r2SCAN meta-GGA run on orthorhombic Mg3Pd3Au2 (Pbam, No. 55) finished: magnetic moment = 0.0 μB per atom
r2SCAN0 run on thortveitite-type Y2Si2O7 finished: magnetic moment = 0.0 μB per atom
r2SCAN meta-GGA run on Hf2AgN (Cmcm) finished: magnetic moment = 0.0 μB per atom
r2SCAN meta-GGA run on Zr4PtGa (I422) finished: magnetic moment = 0.0 μB per atom
HSEsol run on Y7CdIn8Te16 (R-3m) finished: magnetic moment = 0.0 μB per atom
r2SCAN meta-GGA run on monoclinic ZrNbTe4 (C2/m, No. 12) (remark: the magnetic order is undecided) finished: magnetic moment = 0.0 μB per atom
r2SCAN+U+rVV10 run on cubic TiV2O4 (Fd-3m, No. 227) finished: magnetic moment = 0.0 μB per atom
r2SCAN meta-GGA run on monoclinic La2C2F (C2/m, No. 12) finished: magnetic moment = 0.0 μB per atom
r2SCAN+rVV10 run on La4Bi2Te (I-42d) finished: magnetic moment = 0.0 μB per atom
r2SCAN meta-GGA run on orthorhombic Mn3CuAl4 (Pmmm, No. 47) finished: magnetic moment = 0.0 μB per atom
r2SCAN meta-GGA run on orthorhombic Rb2SiAs2 (Ibam, No. 72) finished: magnetic moment = 0.0 μB per atom
r2SCAN meta-GGA run on orthorhombic Pt5Zn6 (Immm, No. 71) finished: magnetic moment = 0.0 μB per atom
HSE06 hybrid DFT run on rhombohedral Pb4Hf3TeO13 (R3m, No. 160) finished: magnetic moment = 0.0 μB per atom
r2SCAN meta-GGA run on tetragonal BaZn11 (I4_1/amd, No. 141) finished: magnetic moment = 0.0 μB per atom
r2SCAN meta-GGA run on Ag2InGaO4 (C2/m) finished: magnetic moment = 0.0 μB per atom
r2SCAN+rVV10 run on LuPdGa2 (Cmcm) finished: magnetic moment = 0.0 μB per atom